Simulation summary

With GAM, we obtain for the (110) surface of tetragonal Zn₃Ni₂Pd (No. 123) (3.9 Å thick film) a work function of 4.27 eV.
Calculations on I_Se (next to 2 Ca and 4 La) in orthorhombic La₃CaSe₄ (No. 65) (1/16 substitution) with PET-OMAD-S (machine-learned potential) yield a substitution energy of 1.76 eV.
Calculations on Sr_Ba in cubic Ba₄Sb₃ (No. 220) (1/16 substitution) with MS-B86bl yield a density of states within about 0.4 eV of the Fermi level of 0.968 states/eV per atom.
Calculations on the (11-20) surface of In2PAs (P-6m2) (9.7 Å film) with HSE06 (remark: doubtful) yield a density of states within about 0.2 eV of the Fermi level of 0.277 states/eV per atom.
With PBEsol, we obtain for neutral v_C (next to 2 Mo, 1 Nb and 3 Ti) in rhombohedral Mo₃NbTi₄C₄ (No. 160) (24-atom cell, chemical potentials of the pure elements) a formation energy of 2.02 eV.
Calculations on Cl substituting for Te (site 4 of 4) in Sb4AsTe7 (P-3m1) (3.57% Cl) with r²SCAN+D3(BJ) yield a lattice constant a of 4.329 Å, a lattice constant c of 23.21 Å, a mean distance from the doped site to its 6 nearest neighbours of 3.092 Å and a change in volume per atom of 0.095 %.
With PBEsol, we obtain for rhombohedral NbZr₃C₂N₂ (No. 166) a density of states within about 0.4 eV of the Fermi level of 0.308 states/eV per atom.
With vdW-DF, we obtain for rhombohedral IrZnF₆ (No. 148) a largest spin moment on one atom of 0.661 μB.
With MGGAC, we obtain for orthorhombic AlAu (No. 62) a density of states within about 0.2 eV of the Fermi level of 0.223 states/eV per atom.
With PBEsol, we obtain for monoclinic InZnAl₄Ga₂Co₆ (No. 12) a density of states within about 0.4 eV of the Fermi level of 0.547 states/eV per atom, a spin polarisation near the Fermi level of 5.63 %, a largest spin moment on one atom of 0.274 μB and an energy of mixing from Co3GaAl2In and Co3GaAl2Zn in the C2/m structure of 2.401 meV/atom.
Calculations on neutral v_In (next to 2 N) in monoclinic Ga₂In₂N₃As (No. 8) (32-atom cell, chemical potentials of the pure elements) with HSE06 (remark: doubtful: it includes the strain energy of another functional's geometry) yield a formation energy of 0.53 eV.
With r2SCAN, we obtain for orthorhombic ordered Cs₀.₅Rb₀.₅KLu₂P₂O (No. 38) a volume of 25.5 Å³ per atom.
With PBEsol, we obtain for neutral v_Pd (14-fold site) in monoclinic Sn₄Ag₂Ni₃Pd₃ (No. 10) (24-atom cell, chemical potentials of the pure elements) a formation energy of 0.87 eV.
Calculations on neutral v_In in cubic InAgNi₄ (No. 216) (24-atom cell, chemical potentials of the pure elements) with SevenNet-0 (machine-learned potential) (remark: not the ground state) yield a formation energy of 2.02 eV.
With PBEsol, we obtain for As_P in trigonal U₂PN₂ (No. 164) (1/6 substitution) a lattice constant a of 3.742 Å, a lattice constant c of 6.449 Å, a mean distance from the doped site to its 6 nearest neighbours of 2.853 Å and a change in volume per atom of 0.801 %.
Calculations on Bi_Sb in hexagonal Co₃La₃Sb (No. 176) (1/4 substitution) with r²SCAN+rVV10 (remark: doubtful: the cells may differ in a second way, such as a distortion that only some of them made, so their differences needn't come from the stated change) yield a substitution energy of 0.17 eV.